With DFT-LDA, we obtain for the (110) surface of PtAu4Cu5 [P4/mmm] (7.9 Å film) (remark: doubtful: it includes the strain energy of another functional's geometry) a surface energy σ of 2.1 J/m².
With HISS, we obtain for the (100) surface plane of MoP₂ [Cmc2₁] (6.2 Å film) (remark: doubtful: it includes the strain energy of another functional's geometry) a surface energy σ of 2.7 J/m².
With r2SCAN meta-GGA, we obtain for the (110) surface of Zr3Mn2Au [P4/mmm] (4.5 Å film) a surface energy σ of 1.8 J/m².
With HSE06 hybrid DFT, we obtain for the (11-20) surface of BaSr2Mg2In2 [R-3m] (13.0 Å film) (remark: doubtful: it includes the strain energy of another functional's geometry) a surface energy σ of 0.7 J/m².
Calculations on the (110) surface plane of Y₃ZnGa₂ [P4/mmm] (9.9 Å film) with SevenNet-l3i5 (machine-learned potential) yield a surface energy σ of 0.7 J/m².
With PBEsol+SOC, we obtain for the (101) surface plane of U₂SbN₂ [I4/mmm] (10.9 Å film) a surface energy σ of 1.5 J/m².
Calculations on the (001) surface plane of YWN₂ [Pnma] (10.4 Å film) with DFT (PBEsol) yield a surface energy σ of 2.4 J/m².
Calculations on the (100) surface of Ca3Mg2In3 [Immm] (11.7 Å film) with HSE06 hybrid DFT (remark: doubtful: it includes the strain energy of another functional's geometry) yield a surface energy σ of 0.9 J/m².
With HSE06 hybrid DFT, we obtain for the (100) surface of KNaMoO2F4 [P4/nmm] (9.0 Å film) a surface energy σ of 0.2 J/m².
With CHGNet 0.3.0 (machine-learned potential), we obtain for the (100) surface of LuVO3 [Pnma] (5.5 Å film) a surface energy σ of 0.9 J/m².
With r2SCAN meta-GGA, we obtain for the (100) surface plane of ScRhAu₂ [I4/mmm] (7.8 Å film) a surface energy σ of 1.7 J/m².
Calculations on the (010) surface plane of CsK₂Cl₃ [Immm] (9.8 Å film) with vdW-DF-C09 (remark: doubtful: it includes the strain energy of another functional's geometry) yield a surface energy σ of 0.2 J/m².
Calculations on the (112̄0) surface plane of BaIr [R3̄m] (6.5 Å film) with DFT (PBEsol) yield a surface energy σ of 0.8 J/m².
With HSE06 hybrid DFT, we obtain for the (110) surface plane of Sr₂ZnPAs [Cmc2₁] (8.2 Å film) a surface energy σ of 0.8 J/m².
With BEEF-vdW, we obtain for the (100) surface plane of BaZn₃Ga [I4mm] (9.0 Å film) (remark: doubtful: it includes the strain energy of another functional's geometry) a surface energy σ of 0.7 J/m².
With DFT (PBEsol), we obtain for the (110) surface plane of MoRu₃Al₂ [P4/mmm] (6.3 Å film) (remark: doubtful: this method may have relaxed the cell to another structure than the given one) a surface energy σ of 2.7 J/m².